Computed values

DFT (PBE) gives trigonal ZrBr2 (P-3m1, #164) an E_f of -1.2 eV atom⁻¹. When ZrBr2 (phase not stated) is measured, the formation enthalpy is -96.7 kcal/mol (298 K).
HSEsol gives tetragonal Rb2WCl6 (I4/mmm, #139) a calculated band gap of 1.2 eV.